compound; space group; case; method; calculated bandgap energy [eV]
CrTiSi₃C₅; P3m1, no. 156; under biaxial strain of -1% in the (0001) plane; r2SCAN+SOC; 0.26